Calculated properties

potassium azide in R-3m by PBEsol -> hole effective mass mh* harmonically averaged over directions 2.177 m_0, G_Hill 4.40 GPa, isotropic Young's modulus in the Voigt–Reuss–Hill (VRH) scheme 12.24 GPa, VRH Poisson's ratio 0.390, longitudinal wave velocity of the polycrystalline aggregate 3.806 km/s
BaFeSeO6 in P312 by r2SCAN+rVV10 (remark: doubtful) -> hole effective mass mh* harmonically averaged over directions 3.031 m_0
ordered GaP0.8Sb0.2 in I-4m2 by PBEsol+D3(BJ) -> hole effective mass mh* harmonically averaged over directions 0.182 m_0
stannite Cu2ZnSiS4 in I-42m by WC -> hole effective mass mh* harmonically averaged over directions 0.485 m_0
Cs2AlH5 in P4/mmm by PBEsol+D3(BJ) -> hole effective mass mh* harmonically averaged over directions 1.028 m_0, G_Hill 18.43 GPa, isotropic Young's modulus in the Voigt–Reuss–Hill (VRH) scheme 43.68 GPa, elastic modulus C11 50.07 GPa, elastic modulus C12 -0.49 GPa
Cd4SSe2Te in Pmm2 by PBEsol -> hole effective mass mh* harmonically averaged over directions 0.144 m_0, G_Hill 15.26 GPa, isotropic Young's modulus in the Voigt–Reuss–Hill (VRH) scheme 41.62 GPa, VRH Poisson's ratio 0.364, longitudinal wave velocity of the polycrystalline aggregate 3.580 km/s
In2SeBr6 in I4/m by r2SCAN (remark: doubtful) -> hole effective mass mh* harmonically averaged over directions 1.211 m_0
Ag2ZrCl6 in R-3 by PBEsol -> hole effective mass mh* harmonically averaged over directions 2.053 m_0
CsRb5Cl2Br4 in C2/m by PBEsol -> hole effective mass mh* harmonically averaged over directions 1.653 m_0, G_Hill 7.07 GPa, isotropic Young's modulus in the Voigt–Reuss–Hill (VRH) scheme 18.20 GPa, ω_max(Γ) of the simulation cell 114.0 cm-1, mixing enthalpy with respect to Immm Cs3ClBr2 and Immm Rb3ClBr2 2.146 meV atom⁻¹, VRH Poisson's ratio 0.287
PbGeO4 in I4_1md by r2SCAN -> hole effective mass mh* harmonically averaged over directions 1.525 m_0
ordered In0.5Al2.5N2As in R3 by mBJ -> hole effective mass mh* harmonically averaged over directions 0.690 m_0
CsLaS2O8 in P-3m1 by r2SCAN+D3(BJ)-ATM (remark: doubtful) -> hole effective mass mh* harmonically averaged over directions 2.732 m_0
LiGeNO in R3m by TASK (remark: doubtful) -> hole effective mass mh* harmonically averaged over directions 1.485 m_0
Ba2Ag2S2Se in C2/m by N12 (remark: doubtful) -> hole effective mass mh* harmonically averaged over directions 0.619 m_0
scandium(III) selenide in R-3c by AM05 -> hole effective mass mh* harmonically averaged over directions 0.296 m_0
Sr6Te4SSe in C2/m by r2SCAN -> hole effective mass mh* harmonically averaged over directions 0.424 m_0, ω_max(Γ) of the simulation cell 178.1 cm-1, mixing enthalpy with respect to C2/m Sr6S5Se and C2/m Sr6Te5Se 24.43 meV atom⁻¹
SrScInO4 in Cmc2_1 by r2SCAN+D3(BJ)-ATM (remark: doubtful) -> hole effective mass mh* harmonically averaged over directions 2.361 m_0
InPCl6 in P312 by rVV10 -> hole effective mass mh* harmonically averaged over directions 1.520 m_0
LuH2Br in R-3m by r2SCAN+D3(BJ) -> hole effective mass mh* harmonically averaged over directions 0.238 m_0
CaZnGa4O8 in F-43m by PBEsol+D3(BJ) (remark: doubtful) -> hole effective mass mh* harmonically averaged over directions 4.101 m_0
In3BP4 in P-4m2 by r2SCAN -> hole effective mass mh* harmonically averaged over directions 0.180 m_0
ordered Rb1.5K0.5Po in P-4m2 by PBEsol+SOC (remark: doubtful) -> hole effective mass mh* harmonically averaged over directions 1.789 m_0
CdHgZn4Se6 in P3m1 by LDA (remark: doubtful: the gap is so narrow that the bands may be inverted) -> hole effective mass mh* harmonically averaged over directions 0.142 m_0
CsRbAuBr in F-43m by r2SCAN -> hole effective mass mh* harmonically averaged over directions 1.377 m_0
PbCd2Se2S in Cm by MS1 (remark: doubtful) -> hole effective mass mh* harmonically averaged over directions 1.016 m_0
Ca2LaTaO6 in C2/m by PBEsol -> hole effective mass mh* harmonically averaged over directions 2.181 m_0, G_Hill 52.30 GPa, isotropic Young's modulus in the Voigt–Reuss–Hill (VRH) scheme 139.4 GPa, VRH Poisson's ratio 0.332, longitudinal wave velocity of the polycrystalline aggregate 5.966 km/s
NaCaP in F-43m by LDA (remark: doubtful) -> hole effective mass mh* harmonically averaged over directions 3.453 m_0
TaMnFeSn in F-43m by r2SCAN -> hole effective mass mh* harmonically averaged over directions 0.521 m_0
ScSbSe3 in P2_1/m by N12 -> hole effective mass mh* harmonically averaged over directions 0.451 m_0
ordered Ca0.5Sr0.5I0.5Cl1.5 in R3m by revTPSS (remark: doubtful: it relaxed to a cell whose proportions differ from the given one's by over 8%) -> hole effective mass mh* harmonically averaged over directions 1.364 m_0
Ca3BPO3 in P63/mmc by r2SCAN (remark: doubtful) -> hole effective mass mh* harmonically averaged over directions 1.548 m_0
CsRbK2CdAs2 in R3m by BLYP -> hole effective mass mh* harmonically averaged over directions 1.439 m_0